Relaxed structures from a DFT study of interstitial O near the interface of SiO2 on 4H-SiC(1-100)

They can include metastable forms and reference structures, such as a clean host or a free molecule. Learned potentials proposed many of the starting structures, and made any amorphous part.

A periodic cell (C80H4O70Si112), relaxed in r2SCAN:
266
Lattice="12.3112 0 0 0 10.0772 0 -0.1149 0.7693 25.09" pbc="T T T"
C 4.616 7.186 0.123
Si 7.631 5.164 0.208
Si 4.534 5.271 0.165
C 7.749 7.068 0.24
C 1.486 7.181 0.226
H 3.04 10.033 0.166
Si 10.758 5.153 0.345
Si 1.483 5.292 0.313
C 10.739 7.05 0.37
Si 6.097 2.686 1.135
Si 3.031 2.782 1.123
C 9.165 4.546 1.136
C 6.077 4.569 1.054
Si 3.06 7.762 1.107
Si 6.155 7.769 1.061
Si 9.19 2.703 1.231
Si 12.3 2.656 1.159
C 12.304 4.543 1.178
C 3.04 4.676 1.181
Si 9.213 7.763 1.212
Si 12.284 7.764 1.18
C 3.047 9.631 1.189
C 12.238 9.643 1.19
C 6.168 9.652 1.157
C 9.197 9.658 1.179
Si 1.503 0.196 2.037
Si 4.594 0.202 2.019
C 1.532 2.089 2.032
C 4.553 2.1 2.005
Si 7.666 0.19 2.088
Si 10.728 0.189 2.096
C 7.636 2.087 2.067
C 10.748 2.083 2.073
Si 6.11 5.215 2.876
Si 9.187 5.214 2.921
Si 12.287 5.204 2.95
Si 3.049 5.252 2.944
C 3.057 7.14 2.905
C 6.143 7.115 2.858
C 12.287 7.104 2.94
C 9.209 7.11 2.957
Si 1.517 2.708 3.816
Si 4.572 2.709 3.798
Si 7.652 2.706 3.828
Si 10.745 2.705 3.835
C 1.516 4.598 3.841
C 4.586 4.599 3.806
C 7.647 4.594 3.801
C 10.732 4.592 3.82
Si 1.517 7.748 3.818
Si 7.662 7.736 3.813
Si 10.751 7.734 3.839
Si 4.601 7.752 3.782
C 1.503 9.636 3.818
C 4.596 9.641 3.802
C 7.669 9.624 3.845
C 10.739 9.623 3.853
Si 3.049 0.184 4.698
Si 6.124 0.187 4.707
Si 9.205 0.182 4.733
Si 12.284 0.185 4.721
C 3.046 2.081 4.701
C 6.113 2.08 4.691
C 9.202 2.08 4.716
C 12.285 2.083 4.711
Si 1.508 5.226 5.615
Si 4.588 5.226 5.583
Si 7.659 5.226 5.586
Si 10.739 5.225 5.598
C 1.513 7.121 5.604
C 4.596 7.123 5.571
C 7.667 7.118 5.59
C 10.748 7.116 5.611
Si 3.043 2.705 6.473
Si 6.123 2.703 6.46
Si 9.209 2.705 6.491
Si 12.278 2.707 6.485
C 3.053 4.595 6.496
C 6.12 4.591 6.465
C 9.205 4.595 6.482
C 12.271 4.596 6.498
Si -0.029 7.742 6.502
Si 3.058 7.742 6.482
Si 6.132 7.744 6.473
Si 9.207 7.743 6.491
C -0.029 9.63 6.497
C 3.046 9.63 6.479
C 6.129 9.632 6.48
C 9.213 9.631 6.503
C 4.588 2.077 7.33
C 1.497 2.079 7.361
C 7.663 2.079 7.354
C 10.751 2.087 7.395
Si 1.507 10.262 7.377
Si 4.587 10.259 7.357
Si 7.67 10.262 7.371
Si 10.752 10.265 7.396
Si 6.122 5.223 8.235
C 6.143 7.115 8.244
Si 3.055 5.222 8.284
Si 9.209 5.227 8.263
Si 12.264 5.225 8.282
C -0.036 7.118 8.289
C 3.061 7.116 8.271
C 9.211 7.12 8.269
Si 1.487 2.696 9.132
Si 4.593 2.703 9.084
Si 7.663 2.705 9.123
C 7.655 4.593 9.097
Si 4.621 7.73 9.145
C 4.593 9.614 9.126
C 7.678 9.631 9.144
Si 10.752 2.712 9.185
C 1.49 4.587 9.153
C 4.609 4.592 9.171
C 10.73 4.604 9.209
Si 1.514 7.742 9.157
Si 7.674 7.746 9.153
Si 10.732 7.747 9.186
C 1.502 9.628 9.159
C 10.758 9.636 9.176
C 3.053 2.046 9.919
C 6.109 2.068 9.962
C 9.197 2.075 10.018
Si 3.058 10.225 10.018
Si 6.127 10.261 9.997
Si 9.215 10.27 10.044
C -0.016 2.097 10.111
Si -0.022 10.269 10.089
Si 7.649 5.232 10.845
Si 1.485 5.234 10.922
C 1.519 7.125 10.936
C 4.664 7.112 10.932
C 7.68 7.13 10.939
Si 4.65 5.218 10.986
Si 10.723 5.255 11.016
C 10.713 7.149 10.996
Si 3.036 2.698 11.617
Si 6.067 2.674 11.717
C 3.036 4.585 11.749
Si 9.212 2.681 11.788
C 9.128 4.557 11.766
Si 3.11 7.696 11.781
Si -0.029 7.763 11.815
Si 6.173 7.798 11.835
C 3.07 9.567 11.809
C 6.136 9.672 11.764
C 9.219 9.689 11.833
Si -0.016 2.753 11.929
C 6.212 4.547 11.863
C -0.044 4.648 11.932
Si 9.174 7.813 11.879
C -0.018 9.625 11.889
C 4.516 2.088 12.6
C 7.607 2.111 12.624
C 1.609 2.051 12.651
C 10.733 2.084 12.716
Si 1.564 10.224 12.709
Si 4.592 10.274 12.661
Si 7.649 10.325 12.669
Si 10.756 10.287 12.786
O 8.716 4.936 13.14
O 3.287 6.922 13.233
O 12.243 7.104 13.318
Si 7.177 4.437 13.52
Si 2.992 5.332 13.456
O 6.379 7.493 13.467
O 8.967 7.56 13.513
Si 0.081 5.505 13.621
H 10.658 2.475 13.741
O 2.117 2.534 13.948
O 7.323 2.824 13.882
Si 3.761 2.776 14.131
H 4.632 9.819 14.067
O 1.564 5.245 14.2
O 7.608 9.723 14.186
O 4.011 4.403 14.329
Si 7.651 8.094 14.34
O 1.706 9.755 14.257
O 10.795 9.807 14.351
O 11.378 5.088 14.804
O 6.716 5.106 14.877
O 4.167 2.08 15.505
O 2.757 7.738 15.708
Si 1.732 9.004 15.69
O 7.646 7.836 15.938
Si 11.17 9.433 15.886
O 0.204 8.521 15.969
O 5.085 6.415 16.326
Si 11.315 4.726 16.381
Si 6.117 5.165 16.371
O 10.973 3.149 16.516
O 9.928 8.755 16.636
O 11.545 0.671 16.723
Si 4.007 7.528 16.73
O 2.261 10.053 16.827
Si 4.186 2.847 16.933
O 5.483 3.79 16.944
O 4.639 9.034 16.977
O 2.961 3.886 17.139
O 0.44 4.972 17.134
O 10.102 5.532 17.069
O 7.388 5.308 17.318
Si 8.474 8.407 17.25
Si 11.697 2.057 17.465
O 0.93 2.466 17.698
Si 3.631 10.122 17.714
Si 1.518 3.97 17.846
O 4.173 1.564 17.935
Si 8.789 5.595 18.019
O 7.721 9.694 17.957
O 3.357 7.064 18.143
O 8.653 7.202 18.358
O 11.053 2.074 18.938
O 8.936 4.428 19.158
O 3.4 9.508 19.204
O 1.746 4.378 19.392
Si 3.654 7.924 19.475
Si 7.973 10.299 19.478
O 9.529 9.86 19.621
O 7.868 1.881 19.742
O 5.188 7.674 19.866
O 1.438 7.775 20.024
Si 8.588 3.302 20.307
Si 11.283 2.106 20.539
O 11.298 8.008 20.512
O 7.022 9.443 20.513
O 2.707 7.338 20.686
Si 10.496 9.392 20.812
Si 1.171 4.308 20.899
O 0.223 2.999 21.02
Si 6.221 8.103 21.024
O 9.918 2.785 21.081
Si 0.305 7.271 21.107
O 11.483 10.657 21.076
O 0.284 5.656 21.16
O 7.09 6.767 21.298
O 7.842 4.23 21.448
O 2.418 4.123 21.948
O 9.461 9.102 22.014
Si 7.881 5.677 22.203
O 9.313 6.462 22.434
O 5.359 8.323 22.371
O 0.615 7.879 22.552
Si 9.318 7.954 23.11
O 2.912 9.001 23.13
Si 2.739 4.499 23.488
Si 1.386 8.787 23.628
Si 4.464 8.915 23.563
O 4.096 5.404 23.748
O 7.342 5.472 23.73
O 0.74 10.296 23.669
O 5.006 10.46 23.704
O 7.654 0.907 23.858
O 10.494 0.902 23.886
O 1.457 5.416 23.907
O 7.926 8.244 23.934
H 10.72 5.495 24.031
O 10.616 8.206 24.054
Si 6.175 1.107 24.549
Si 11.982 1.046 24.562
Si 9.071 1.22 24.602
O 2.858 3.254 24.568
O 5.95 2.716 24.746
O -0.084 2.663 24.768
O 9.076 2.842 24.817

A periodic cell (C80H4O70Si112, charge +1, net moment 1 μB), relaxed in r2SCAN:
266
Lattice="12.3112 0 0 0 10.0772 0 -0.1149 0.7693 25.09" pbc="T T T"
Si 4.535 5.276 0.141
C 4.637 7.194 0.102
Si 7.622 5.146 0.156
C 7.792 7.058 0.169
C 1.482 7.194 0.191
H 3.046 10.047 0.153
Si 10.746 5.128 0.306
Si 1.488 5.304 0.282
C 10.727 7.032 0.304
C 6.082 4.584 1.045
Si 6.098 2.699 1.128
Si 12.302 2.668 1.145
Si 3.031 2.799 1.101
C 9.158 4.553 1.119
Si 3.062 7.778 1.085
Si 6.147 7.795 1.068
C 6.18 9.667 1.15
Si 9.188 2.707 1.224
C 12.302 4.558 1.157
C 3.041 4.693 1.172
Si 9.216 7.81 1.224
Si 12.297 7.792 1.162
C 3.052 9.645 1.177
C 9.202 9.676 1.171
C 12.238 9.659 1.177
Si 1.508 0.212 2.026
Si 4.594 0.218 2.01
C 1.533 2.105 2.024
C 4.555 2.114 1.998
Si 7.666 0.208 2.088
Si 10.736 0.209 2.091
C 7.638 2.099 2.067
C 10.75 2.099 2.069
C 6.151 7.128 2.85
Si 6.112 5.226 2.863
Si 9.184 5.223 2.903
Si 12.284 5.216 2.93
Si 3.049 5.266 2.929
C 9.21 7.124 2.938
C 12.282 7.118 2.918
C 3.057 7.156 2.89
Si 1.517 2.722 3.807
Si 4.573 2.723 3.79
Si 7.654 2.719 3.826
Si 10.747 2.718 3.831
C 1.512 4.613 3.83
C 4.587 4.614 3.798
C 7.649 4.609 3.795
C 10.73 4.607 3.809
Si 1.519 7.763 3.805
Si 4.597 7.768 3.774
Si 7.66 7.753 3.813
Si 10.757 7.752 3.834
C 1.505 9.65 3.81
C 7.673 9.638 3.844
C 10.741 9.637 3.848
C 4.599 9.655 3.796
Si 3.051 0.198 4.693
Si 6.124 0.202 4.705
Si 9.208 0.196 4.732
Si 12.288 0.199 4.718
C 3.046 2.094 4.697
C 6.114 2.095 4.69
C 9.204 2.093 4.716
C 12.286 2.096 4.708
Si 1.506 5.238 5.606
Si 4.588 5.239 5.576
Si 7.659 5.237 5.581
Si 10.738 5.236 5.591
C 1.512 7.133 5.594
C 4.597 7.136 5.564
C 7.669 7.129 5.586
C 10.748 7.128 5.603
Si -0.03 2.716 6.483
Si 3.042 2.716 6.469
Si 6.122 2.716 6.459
Si 9.21 2.716 6.49
C 3.051 4.607 6.491
C 6.12 4.604 6.463
C 9.205 4.606 6.482
C 12.268 4.606 6.496
Si -0.027 7.753 6.497
Si 3.057 7.753 6.476
Si 6.131 7.757 6.468
Si 9.209 7.755 6.486
C -0.026 9.64 6.496
C 3.048 9.642 6.477
C 6.131 9.644 6.479
C 9.216 9.642 6.503
C 4.587 2.089 7.332
C 1.499 2.089 7.363
C 7.664 2.091 7.355
C 10.752 2.094 7.397
Si 1.51 10.271 7.379
Si 4.588 10.271 7.357
Si 7.672 10.274 7.369
Si 10.756 10.271 7.396
Si 6.116 5.236 8.232
C 6.142 7.128 8.241
Si 3.05 5.233 8.28
Si 9.206 5.238 8.261
Si 12.266 5.234 8.281
C -0.036 7.125 8.286
C 3.06 7.127 8.268
C 9.211 7.129 8.265
Si 1.491 2.703 9.135
Si 4.585 2.715 9.085
Si 7.659 2.718 9.12
C 7.653 4.603 9.103
Si 4.619 7.743 9.144
Si 7.674 7.758 9.146
C 4.596 9.627 9.13
C 7.682 9.646 9.146
Si 10.766 2.715 9.181
C 1.487 4.593 9.156
C 4.605 4.605 9.173
C 10.723 4.605 9.217
Si 1.515 7.749 9.16
Si 10.732 7.749 9.182
C 1.506 9.635 9.163
C 10.764 9.639 9.181
C 3.052 2.055 9.933
C 6.108 2.082 9.964
C 9.198 2.085 10.023
Si 3.06 10.234 10.029
Si 6.13 10.274 9.999
Si 9.226 10.268 10.046
C -0.013 2.098 10.12
Si -0.013 10.268 10.101
Si 7.624 5.248 10.842
Si 1.484 5.239 10.928
C 1.518 7.128 10.939
C 4.662 7.127 10.933
C 7.677 7.141 10.933
Si 4.626 5.235 10.988
Si 10.739 5.247 11.02
C 10.707 7.14 10.997
Si 3.032 2.704 11.637
Si 6.038 2.693 11.707
Si 9.25 2.663 11.774
C 3.028 4.593 11.761
C 9.079 4.565 11.819
Si 3.108 7.705 11.794
Si -0.027 7.758 11.826
Si 6.173 7.809 11.838
C 3.078 9.574 11.816
C 6.146 9.696 11.77
C 9.233 9.691 11.837
Si -0.004 2.748 11.938
C -0.051 4.641 11.942
C 6.194 4.563 11.872
Si 9.175 7.812 11.879
C -0.008 9.621 11.901
C 4.515 2.098 12.616
C 7.581 2.131 12.648
C 1.612 2.039 12.683
C 10.728 2.076 12.729
Si 4.595 10.282 12.681
Si 7.677 10.307 12.681
Si 1.578 10.204 12.754
Si 10.777 10.27 12.812
O 8.702 4.907 13.163
O 3.286 6.93 13.24
O 12.226 7.097 13.32
Si 7.109 4.486 13.536
Si 2.988 5.343 13.48
O 6.384 7.482 13.457
O 8.96 7.533 13.501
Si 0.07 5.504 13.644
H 10.654 2.475 13.751
O 7.416 2.847 13.849
O 2.115 2.531 13.97
H 4.651 9.819 14.08
Si 3.758 2.775 14.173
O 1.556 5.246 14.203
O 7.625 9.708 14.188
O 4.004 4.402 14.335
O 1.751 9.701 14.28
Si 7.65 8.074 14.354
O 10.812 9.806 14.367
O 11.358 5.071 14.802
O 6.622 5.073 14.901
O 4.218 2.055 15.508
Si 1.772 8.961 15.748
O 2.78 7.686 15.788
O 7.632 7.798 15.933
Si 11.18 9.396 15.914
O 0.22 8.503 15.964
Si 11.327 4.687 16.387
Si 6.086 5.122 16.449
O 10.98 3.107 16.475
O 5.061 6.361 16.466
O 9.924 8.673 16.589
O 11.489 0.626 16.78
Si 3.964 7.462 16.921
O 2.27 10.026 16.867
Si 4.199 2.767 16.978
O 5.495 3.722 17.002
O 2.964 3.806 17.102
O 0.463 4.922 17.104
O 10.131 5.497 17.091
O 4.608 8.964 17.12
Si 8.476 8.369 17.248
O 7.438 5.242 17.272
Si 11.679 2.035 17.475
O 0.918 2.419 17.687
Si 1.533 3.916 17.832
O 7.746 9.675 17.919
Si 3.593 10.041 17.86
O 4.168 1.497 17.975
Si 8.805 5.559 18.024
O 3.243 6.985 18.267
O 8.644 7.165 18.349
O 11.023 2.132 18.938
O 8.931 4.408 19.172
O 3.278 9.483 19.326
O 1.776 4.315 19.368
Si 7.974 10.27 19.453
O 9.543 9.859 19.59
O 7.858 1.855 19.72
Si 3.279 7.826 19.703
O 5.025 7.78 19.834
O 1.543 7.849 19.911
Si 8.56 3.27 20.299
Si 11.266 2.145 20.541
O 11.346 8.034 20.483
O 7.031 9.4 20.466
Si 10.541 9.402 20.761
Si 1.182 4.342 20.868
Si 6.12 8.094 20.924
O 0.176 3.072 21.025
Si 0.46 7.355 20.953
O 9.879 2.769 21.104
O 0.362 5.727 21.082
O 3.204 6.971 21.12
O 11.49 10.691 21.057
O 7.008 6.744 21.224
O 7.784 4.199 21.428
O 2.406 4.083 21.94
O 9.499 9.118 21.982
Si 7.8 5.669 22.125
O 9.248 6.449 22.376
O 5.457 8.359 22.396
O 0.638 7.928 22.477
Si 9.311 7.935 23.009
O 2.935 9.056 23.137
Si 2.744 4.504 23.449
Si 4.491 8.934 23.518
Si 1.4 8.806 23.56
O 4.108 5.391 23.747
O 7.306 5.482 23.687
O 0.749 10.314 23.663
O 5 10.489 23.712
O 7.658 0.913 23.851
O 10.498 0.9 23.883
O 1.466 5.424 23.89
O 7.972 8.276 23.944
H 10.698 5.477 23.99
O 10.565 8.195 24.047
Si 6.179 1.126 24.53
Si 11.991 1.063 24.538
Si 9.076 1.234 24.578
O 2.855 3.267 24.559
O 5.966 2.733 24.743
O -0.09 2.68 24.759
O 9.079 2.851 24.811

A periodic cell (C80H4O70Si112, charge +1, net moment 1 μB), relaxed in r2SCAN:
266
Lattice="12.3112 0 0 0 10.0772 0 -0.1149 0.7693 25.09" pbc="T T T"
C 4.63 7.196 0.122
Si 7.631 5.17 0.183
Si 4.546 5.277 0.158
C 7.777 7.077 0.202
C 1.49 7.189 0.203
H 3.048 10.048 0.162
Si 10.758 5.15 0.319
Si 1.498 5.295 0.283
C 10.746 7.053 0.328
Si 6.105 2.701 1.136
Si 3.041 2.791 1.129
C 6.088 4.585 1.054
C 9.168 4.559 1.122
Si 3.064 7.775 1.103
Si 6.163 7.79 1.064
Si -0.005 2.668 1.15
Si 9.194 2.713 1.225
C 0.002 4.557 1.157
C 3.048 4.688 1.175
Si 9.222 7.792 1.209
Si 12.294 7.782 1.169
C 3.054 9.643 1.184
C 6.18 9.668 1.154
C 9.205 9.674 1.172
C 12.243 9.656 1.18
Si 1.509 0.21 2.033
Si 4.6 0.217 2.018
C 1.536 2.103 2.03
C 4.564 2.113 2.009
Si 7.673 0.207 2.089
Si 10.737 0.206 2.093
C 7.644 2.101 2.067
C 10.755 2.099 2.068
Si 6.117 5.229 2.873
Si 9.191 5.227 2.909
Si 12.292 5.217 2.934
Si 3.053 5.265 2.936
C 6.154 7.13 2.852
C 9.217 7.125 2.94
C 12.29 7.118 2.926
C 3.061 7.153 2.899
Si 1.519 2.722 3.814
Si 4.579 2.723 3.799
Si 7.659 2.721 3.828
Si 10.75 2.719 3.832
C 1.518 4.612 3.834
C 4.592 4.614 3.802
C 7.654 4.61 3.798
C 10.738 4.607 3.81
Si 1.521 7.763 3.814
Si 4.604 7.767 3.781
Si 7.667 7.753 3.814
Si 10.758 7.751 3.837
C 1.508 9.65 3.813
C 7.677 9.639 3.843
C 10.745 9.637 3.849
C 4.602 9.654 3.799
Si 3.053 0.199 4.698
Si 6.128 0.202 4.708
Si 9.211 0.198 4.735
Si 12.288 0.2 4.722
C -0.022 2.097 4.71
C 3.05 2.095 4.699
C 6.12 2.095 4.692
C 9.208 2.095 4.716
Si 1.509 5.24 5.611
Si 4.591 5.241 5.581
Si 7.663 5.24 5.584
Si 10.742 5.239 5.593
C 1.514 7.135 5.598
C 4.599 7.137 5.567
C 7.672 7.132 5.587
C 10.751 7.13 5.605
Si 3.044 2.719 6.472
Si 6.127 2.718 6.461
Si 9.213 2.719 6.492
Si 12.28 2.72 6.485
C 3.054 4.609 6.493
C 6.123 4.606 6.464
C 9.209 4.609 6.481
C 12.272 4.61 6.497
Si -0.027 7.756 6.503
Si 3.059 7.755 6.481
Si 6.134 7.759 6.473
Si 9.211 7.758 6.492
C -0.026 9.643 6.496
C 3.049 9.644 6.477
C 6.133 9.646 6.479
C 9.217 9.645 6.503
C 4.59 2.091 7.331
C 1.5 2.092 7.362
C 7.667 2.093 7.354
C 10.754 2.1 7.398
Si 1.509 10.275 7.38
Si 4.589 10.272 7.358
Si 7.673 10.277 7.373
Si 10.754 10.278 7.399
Si 6.122 5.238 8.235
C 6.144 7.129 8.242
Si 3.053 5.235 8.283
Si 9.21 5.242 8.264
Si 12.264 5.239 8.284
C -0.037 7.13 8.288
C 3.061 7.129 8.268
C 9.212 7.134 8.268
Si 1.488 2.709 9.134
Si 4.591 2.717 9.085
Si 7.664 2.72 9.123
C 7.657 4.607 9.101
Si 4.619 7.744 9.145
C 4.595 9.628 9.126
C 7.68 9.646 9.145
Si 10.755 2.725 9.188
C 1.489 4.599 9.156
C 4.608 4.605 9.17
C 10.729 4.615 9.215
Si 1.514 7.754 9.159
Si 7.675 7.76 9.153
Si 10.731 7.759 9.19
C 1.503 9.64 9.16
C 10.759 9.648 9.179
C 3.052 2.057 9.924
C 6.111 2.082 9.963
C 9.197 2.089 10.023
Si 3.058 10.237 10.021
Si 6.127 10.275 9.999
Si 9.217 10.281 10.049
C -0.014 2.108 10.117
Si -0.022 10.28 10.095
Si 7.645 5.249 10.848
Si 1.482 5.245 10.928
C 1.517 7.135 10.937
C 4.66 7.124 10.93
C 7.677 7.144 10.938
Si 4.643 5.231 10.986
Si 10.722 5.267 11.025
C 10.709 7.158 11.001
Si 3.034 2.709 11.624
Si 6.06 2.69 11.714
Si 9.216 2.694 11.79
C 3.033 4.596 11.754
C 9.115 4.571 11.785
Si 3.107 7.705 11.787
Si -0.031 7.771 11.82
Si 6.169 7.811 11.834
C 3.07 9.577 11.808
C 6.136 9.687 11.764
C 9.218 9.7 11.837
Si -0.015 2.764 11.937
C 6.207 4.56 11.864
C -0.048 4.657 11.943
Si 9.169 7.824 11.886
C -0.021 9.634 11.891
C 4.516 2.097 12.6
C 7.602 2.123 12.639
C 1.613 2.05 12.669
C 10.729 2.091 12.724
Si 1.562 10.22 12.719
Si 4.591 10.283 12.665
Si 7.649 10.332 12.678
Si 10.755 10.294 12.796
O 8.704 4.944 13.155
O 3.286 6.931 13.239
O 12.246 7.115 13.321
Si 7.154 4.461 13.53
Si 2.993 5.34 13.466
O 6.367 7.497 13.46
O 8.953 7.567 13.516
Si 0.081 5.519 13.639
H 10.656 2.483 13.749
O 7.33 2.838 13.877
O 2.123 2.524 13.963
Si 3.768 2.776 14.144
H 4.63 9.825 14.068
O 1.565 5.247 14.204
O 1.706 9.709 14.249
O 7.598 9.728 14.19
O 4.01 4.402 14.332
Si 7.631 8.098 14.344
O 10.788 9.82 14.358
O 11.386 5.121 14.832
O 6.652 5.108 14.881
O 4.21 2.062 15.497
Si 1.708 8.974 15.695
O 2.724 7.698 15.756
O 7.594 7.837 15.937
Si 11.136 9.427 15.899
O 0.172 8.519 15.97
Si 11.328 4.733 16.406
Si 6.099 5.142 16.402
O 5.037 6.37 16.428
O 10.974 3.153 16.488
O 9.88 8.737 16.611
O 11.466 0.654 16.768
Si 3.944 7.478 16.817
O 2.232 10.048 16.806
Si 4.203 2.805 16.939
O 5.502 3.749 16.978
O 2.974 3.849 17.089
O 10.126 5.544 17.106
O 4.579 8.981 17.077
O 0.456 4.94 17.17
Si 8.429 8.414 17.245
O 7.411 5.295 17.284
Si 11.687 2.061 17.448
O 0.942 2.411 17.619
Si 1.542 3.902 17.82
Si 3.558 10.093 17.751
O 4.144 1.524 17.945
O 7.683 9.71 17.942
Si 8.788 5.611 18.021
O 3.246 7.034 18.222
O 8.611 7.216 18.354
O 11.086 2.176 18.935
O 8.912 4.457 19.171
O 3.219 9.493 19.231
O 1.83 4.209 19.38
Si 7.899 10.357 19.453
Si 3.512 7.919 19.554
O 9.473 10.027 19.62
O 7.769 1.935 19.718
O 5.067 7.734 19.916
O 0.227 8.101 19.87
Si 8.536 3.322 20.294
O 11.154 8.043 20.356
Si 11.266 2.168 20.537
O 6.975 9.466 20.485
O 2.556 7.368 20.724
Si 10.466 9.496 20.754
Si 1.273 4.236 20.892
Si 6.178 8.127 21.007
O 9.865 2.785 21.065
O 0.191 3.049 21.078
O 0.564 5.678 21.122
Si 0.986 7.233 21.068
O 11.488 10.709 21.053
O 7.06 6.79 21.257
O 7.788 4.24 21.441
O 2.503 4.022 21.96
O 9.475 9.083 21.956
Si 7.839 5.695 22.168
O 9.287 6.452 22.404
O 5.405 8.342 22.41
O 0.659 7.936 22.48
Si 9.342 7.941 23.055
O 2.934 9.026 23.131
Si 2.783 4.467 23.487
Si 1.4 8.816 23.606
Si 4.483 8.94 23.569
O 7.313 5.502 23.707
O 0.749 10.318 23.663
O 5.005 10.49 23.712
O 4.128 5.389 23.751
O 7.659 0.918 23.853
O 10.498 0.904 23.877
O 1.503 5.408 23.881
O 7.975 8.267 23.931
H 10.714 5.494 24.004
O 10.624 8.205 24.033
Si 6.184 1.13 24.544
Si 11.986 1.062 24.55
Si 9.077 1.234 24.59
O 2.88 3.24 24.584
O 5.964 2.737 24.747
O -0.082 2.678 24.76
O 9.084 2.853 24.811
